Calculated properties

According to PBE, magnesium zirconium hydride (MgZrH6) (space group R-3m) (in the CdZrH6 lattice) (remark: doubtful) has a density of states within about 0.2 eV of the Fermi energy of 0.045 states/eV per atom.
According to LDA, In2PI (space group P-6m2) has a computed minimum direct energy gap of 0.557 eV.
At the PBEsol level, InAlO3 (space group P63/mmc) (-0.5% uniaxial strain along [0001]) shows an average transverse strain of 0.156 %.
At the RPBE+D3 level, ordered Ga1.5Al0.5S3 (space group Cm) (remark: doubtful) shows a hole effective mass (harmonic mean over directions) of 0.902 m0.
According to r2SCAN+rVV10, an atomically thin sheet of GeBiSbTe4 (biaxial in-plane strain ε = +1%) has a computed minimum direct energy gap of 0.616 eV.
According to HSE06@PBE, Ba3HfSn2O9 (space group P4/mmm) (-2% biaxial strain in the (001) plane) has a computed Eg of 3.39 eV.
At the r²SCAN level, MgCdSSe (space group P3m1) (-1.6% biaxial strain in the (10-10) plane) shows a total (electronic + ionic) dielectric constant of 7.8.
At the PBE level, Sn2CGe (space group P3m1) shows a volume per atom of 22.7 Å³ per atom.
At the r²SCAN level, ZnCdGaAl3O8 (space group R3m) (+0.75% equibiaxial strain in (0001)) shows a lowest zone-center optical phonon frequency (negative if imaginary) of 151.5 cm⁻¹.
At the PBE level, HfSn3O8 (space group Immm) shows an electron effective mass of 0.26 m0.
At the PET-OMAD-S+D3(BJ) (machine-learned potential) level, LaYO3 (space group P3m1) (+3% uniaxial strain along [11-20]) (remark: doubtful: it relaxed to a cell whose proportions differ from the given one's by over 8%) shows an E_strain of -2.395 meV/atom and an axial stress under uniaxial loading (tensile positive) of 2.196 GPa.
According to PBEsol+U, hafnium zirconium titanium selenide (HfZrTi2Se8) (space group Pm) (remark: doubtful) has a hole effective mass (harmonic mean over directions) of 0.621 m0.